Computed values

crystal & symmetry & system & method & γ$_{surf}$ [J/m²] \\
\hline
BaMn$_2$PAs(100) slab & I4mm & t$_{film}$ = 7.6 Å & DFT-PBEsol & 1.34 \\
Ag$_9$Cu(101) slab & P4/m & t$_{film}$ = 10.1 Å & DFT-r2SCAN & 1.13 \\
YAlN2 & Pna21 & (010) surface, 14.0 Å film & DFT-HSE06 & 1.50 \\
B2 ThSe(110) slab & - & t$_{film}$ = 10.2 Å & DFT-r2SCAN & 1.08 \\